A sheet of WSSe (R3m) (2 layers) was studied in r2SCAN meta-GGA (remark: doubtful), where its electron band mass equals 0.63 mₑ.

InAl4BN6 (Cm) was studied in DFT (PBE), where its electron band mass equals 0.34 mₑ.

Ti2SnGeO8 (Immm) was studied in DFT (PBE), where its electron band mass equals 0.55 mₑ.

Within PBE+D3, SnSi2C3 (Cmc21) is found to have an electron band mass of 0.34 mₑ.

Within DFT-LDA, TeSe11 (C2) is found to have an electron band mass of 0.17 mₑ.

InScGaAlO6 (Cm) was studied in WC, where its electron band mass equals 0.32 mₑ.

Within PBE+D3(BJ), a 2D form of P-gold(I) bromide (1 ML) is found to have an electron band mass of 1.62 mₑ.

Within DFT (PBE), ZrGeSi4N8 (F-43m) is found to have an electron band mass of 0.30 mₑ.

Cs2AgInBrCl5 (I4mm) was studied in DFT (PBEsol), where its electron band mass equals 0.24 mₑ.

Within r2SCAN+D3(BJ), a 2D form of gallium(II) sulfide (GaS) (P-6m2) (1 ML) is found to have an electron band mass of 0.52 mₑ.

Within r2SCAN+D3(BJ), zinc-blende cadmium sulfide (F-43m) is found to have an electron band mass of 0.15 mₑ. When CdS (phase not stated) is measured, the electron mass is 0.2 m_e (isotropic).

In2AlPAs2 (Cm) was studied in DFT (PBE), where its electron band mass equals 0.04 mₑ.

CsKSe3 (Cmc21) was studied in DFT-LDA, where its electron band mass equals 0.57 mₑ.

KH2P (P21/m) was studied in DFT (PBE), where its electron band mass equals 0.38 mₑ.

Within optB88-vdW, SnGeSeTe (R3m) is found to have an electron band mass of 0.28 mₑ.

A 2D form of SnPtS2Se2 was studied in DFT (PBE), where its electron band mass equals 0.50 mₑ.

Within rev-vdW-DF2, W2MoS3Se3 (Cm) (remark: doubtful) is found to have an electron band mass of 0.58 mₑ.

Within PBE+D3(BJ), a 2D form of GeCrTe3 (R-3) (2L) (remark: doubtful: the gap is so narrow that the bands may be inverted) is found to have an electron band mass of 0.67 mₑ.

ScAl3O6 (R3) was studied in DFT (PBE), where its electron band mass equals 2.58 mₑ.

Sc3In2N5 (C2/m) was studied in r2SCAN meta-GGA, where its electron band mass equals 0.57 mₑ.

Within DFT (PBEsol), scandium aluminate (ScAlO3) (R3c) (remark: doubtful) is found to have an electron band mass of 2.76 mₑ.

Ge4SnSiN8 (I-4) was studied in GLLB-SC, where its electron band mass equals 0.22 mₑ.

Si3GeSn2 (I-4m2) was studied in GLLB-SC, where its electron band mass equals 0.11 mₑ.

ScGe2SbS5 (P3m1) was studied in rVV10 (remark: doubtful), where its electron band mass equals 0.74 mₑ.

Within revPBE, K10Au2As3P (P3m1) is found to have an electron band mass of 0.26 mₑ.

A 2D form of indium monotelluride (InTe) (P-6m2) (2L) was studied in SCAN (remark: doubtful), where its electron band mass equals 0.13 mₑ.

Within WC, KNa2Cl3 (Immm) is found to have an electron band mass of 0.41 mₑ.

Ge4STeSe2 (Pm) was studied in r2SCAN+rVV10, where its electron band mass equals 0.28 mₑ.

Within DFT-LDA, Sr3AsBr3 (Pm-3m) is found to have an electron band mass of 0.35 mₑ.

InGa2Al2N5 (Cm) was studied in DFT (PBEsol), where its electron band mass equals 0.19 mₑ.

Cd9Zn2HgS12 (Cm) was studied in r2SCAN+D4, where its electron band mass equals 0.16 mₑ.

SnSi3O8 (Immm) was studied in DFT (PBEsol), where its electron band mass equals 0.34 mₑ.